First-principles data

crystal; symmetry; case; theory; Bader charge on a single O atom at 1.2 Å from the defect centre [e]; Bader charge on a single O atom at 1.3 Å from the defect centre [e]; Bader charge on a single O atom at 2.4 Å from the defect centre [e]; Bader charge on a single O atom at 2.5 Å from the defect centre [e]; ⟨q_Bader⟩ over 2 O atoms at 2.7 Å from the defect centre [e]; ⟨q_Bader⟩ over 2 O atoms at 3.1 Å from the defect centre [e]
monoclinic HfO2; P21/c; Ta_Hf-Mg_Hf complex, charge -1; DFT (r2SCAN); -1.27; -1.24; -1.25; -1.32; -1.35; -1.36